Simulation summary

- Co2Cu (P-3m1), Ni substituting for Co, 1 in 18: LDA (remark: doubtful: it includes the strain energy of another functional's geometry) substitution energy E_sub -0.01 eV